Computed values

(10-14)-oriented CsTbS2 surface [R-3m, rhombohedral], outermost layer S, subsurface CsTb; r²SCAN+rVV10; outward displacement of the outermost S atoms relative to the slab centre -0.04 angstrom
IrO(Se2O5)(SeO3) [Cc]; r²SCAN+rVV10; d_interlayer (bulk) 6.15 angstrom; minimum interatomic separation between neighbouring layers 2.59 angstrom
La3AuSiS7 [P63], (11-20) surface, ending in half a plane of Au2Si2S2 over S, from the bulk band edges; HSE06; electron affinity 3.70 eV
SrIrPdGaSn [P4/nmm], (100) surface, ending in SrIrPdGaSn over SrIrPdGaSn; r²SCAN; E_vac − E_F 3.65 eV
MgBeO2 [Pna21, orthorhombic], Al_Be; DD-RSH-CAM; (−/+) transition level above the valence band 8.20 eV; (−/+) transition level below the conduction band 0.50 eV
(01-15)-oriented barium nickel vanadate surface [R-3, rhombohedral], outermost layer O, subsurface 2 O; r²SCAN+U; atom-projected moment m of the Ni atoms closest to the surface 1.64 μ_B
BaLa2ZnO5 [I4/mcm, tetragonal], Li_Zn, in the growth that favours it most; r²SCAN with HSE06 band edges; ΔE_f(q = +1) with the Fermi energy at the VBM 0.26 eV; ΔE_f(q = 0) with the Fermi energy at the VBM 0.81 eV; ΔE_f(q = -1) with the Fermi energy at the VBM 1.47 eV
NaLaGa4S8 [Fddd, orthorhombic], F_S, site 32h at 0.0 0.34 0.5; r²SCAN with HSE06 band edges; number of unpaired electrons in the +1 charge state 0.00; number of unpaired electrons in the 0 charge state 1; number of unpaired electrons in the -1 charge state 0.00
(001)-oriented BaGe5 surface [Imma, orthorhombic], outermost layer Ba, subsurface 2 Ge; r²SCAN; E_vac − E_F 2.04 eV
(100)-oriented B2 LaAg surface, outermost layer a half-occupied layer of Ag, subsurface La; r²SCAN; E_vac − E_F 3.63 eV
cubic yttrium sesquioxide, Va_O-Ca_Y pair; HSE06 (remark: shallow levels aren't counted); highest stable q 1 e; lowest stable charge state -1 e
baddeleyite-type hafnium(IV) oxide, Ta_Hf-Sn_Hf pair; HSE06; spin magnetic moment in the +1 charge state 0 μ_B; spin magnetic moment in the -1 charge state 0 μ_B
(011)-oriented HgC4N3H5Cl2 surface [P21/m, monoclinic], outermost layer H (out of NH2), subsurface H (out of HCl2), 2 C (out of C3N), CNH (out of HgC2N2H2), CN (out of C3N), Cl (out of HCl2), NH (out of NH2) and H, from the bulk band edges; r²SCAN+rVV10; ionisation energy 5.57 eV
antimony sesquioxide [Pccn, orthorhombic], Cu_i, in the growth that favours it most; r²SCAN with HSE06 band edges; formation energy ΔE_f with the Fermi level at the center of the bandgap 1.31 eV
(101)-oriented ZnMnScS4 surface [Imma, orthorhombic], outermost layer a half-occupied layer of Sc, subsurface Zn; r²SCAN; directionally averaged tensile surface stress 0.0 N/m
(001)-oriented AgMnSnS4 surface [Imma, orthorhombic], outermost layer Ag, subsurface 2 S, from the bulk band edges; r²SCAN; ionisation energy 5.44 eV
Hf4CuSi4 [C2/m], (010) surface, ending in Hf4CuSi4 over Hf4CuSi4; r²SCAN; directionally averaged tensile surface stress 1.9 N/m
Mg3N2 [Ia-3], Mg vacancy, in the growth that favours it most; r²SCAN with HSE06 band edges; formation energy ΔE_f with the Fermi level at the center of the bandgap 4.41 eV
stannite Ag2CdGeSe4 [I-42m], (103) surface, ending in Ag over Se, from the bulk band edges; r²SCAN+rVV10; electron affinity 5.15 eV
(001)-oriented C4H6DyFO6 surface [C2/m, monoclinic], outermost layer 2 H, subsurface O and 2 O; r²SCAN+rVV10; surface energy γ 0.33 J m⁻²
PbxZn1−xSe (x = 0.867) [Fm-3m, cubic], substitutionally disordered alloy; r²SCAN+rVV10; alloy mixing energy E_mix 18.4 meV/atom; regular-solution coefficient of the mixing energy 0.318 eV per shared site; ρ_calc 7.87 g/cm3; unit-cell volume increase over the Vegard value 3.0 %
CaAu2O4 [I41/a, tetragonal], Li_Ca; HSE06 (remark: further charges may be stable); (−/0) acceptor level above the valence band 0.71 eV; (−/0) acceptor level below the conduction band 2.64 eV
CeHf3O8 [P-1], (010) surface, ending in O over O and O; r²SCAN; filled surface-state position with respect to the VB maximum 0.24 eV; bulk CBM minus lowest unoccupied surface-state energy 0.28 eV; directionally averaged tensile surface stress 3.1 N/m
Ca2TiO4 [Pnma, orthorhombic], Va_O⁰, site 8d at 0.16 0.54 0.28, O-rich; r²SCAN; defect formation energy without geometry optimisation 6.73 eV; total magnetic moment change ΔM 0.0 μ_B
(100)-oriented Ba(NO3)Cl surface [Pnma, orthorhombic], outermost layer O, subsurface a half-occupied layer of N, 2 O, Cl and Ba; r²SCAN; outward displacement of the outermost O atoms relative to the slab centre -0.31 angstrom
(001)-oriented BiSbSe3 surface [Pnma, orthorhombic], outermost layer Se, subsurface Sb; r²SCAN+rVV10; surface energy γ 0.19 J m⁻²
ordered In0.25Ga0.75N [Cm, monoclinic], N_i; r²SCAN with HSE06 band edges; number of unpaired electrons in the +2 charge state 1; number of unpaired electrons in the +1 charge state 2; number of unpaired electrons in the 0 charge state 1
(100)-oriented La3Al11 surface [Immm, orthorhombic], outermost layer La3Al11, subsurface La3Al11; r²SCAN; surface energy γ 1.03 J m⁻²
alpha-molybdic anhydride [Pnma, orthorhombic], Va_O⁰, site 4c at 0.09 0.25 0.52, O-rich; r²SCAN+rVV10; ΔE_f 2.82 eV
(10-11)-oriented La8IrSe4S3 surface [R-3m, rhombohedral], outermost layer La (out of 4 La), subsurface SeS2 (out of Se2S2) and 4 La; r²SCAN+rVV10; E_vac − E_F 1.88 eV
ordered Ga1.5Al0.5O3 [R-3, rhombohedral], single Al ↔ Ga site swap, charge: 0; r²SCAN; total energy change on exchanging the positions of two nearby atoms -0.04 eV
orthorhombic beryllium silicon nitride; r²SCAN; E_above_hull 0.0 meV/atom; cohesive energy of the solid 5.91 eV per atom; ρ_calc 3.24 g/cm3 [expt.: density = 3.24 g/cm³ (298 K, X-ray)]